Q: What does r2SCAN give for PrNiB4 [I4/mmm]?
A: The avg. Bader vol. (Pr) is 17.0 Å³, the avg. Bader vol. (Ni) is 11.6 Å³ and the avg. Bader vol. (B) is 8.9 Å³.